Calculated properties

With HSE06 on r2SCAN geometries, we obtain for a Ga atom (neighbours O at 1.82, 1.83, 1.89 and 1.93 Å; nearest metal Ga at 3.08 Å; 2.25 Å from the defect) at interstitial H (charge 0; as H on metal; nearest metals Ga at 1.8 Å, Ga at 2.2 Å, Ga at 2.6 Å, Ga at 2.8 Å and Ga at 3.4 Å) in amorphous Ga2O3 (remark: a learned potential made the glass; this form is never the stable one in HSE06) a net s spin on the atom (in its PAW sphere) of -0.005 electrons, a net p spin on the atom (in its PAW sphere) of -0.008 electrons and a net d spin on the atom (in its PAW sphere) of 0.001 electrons.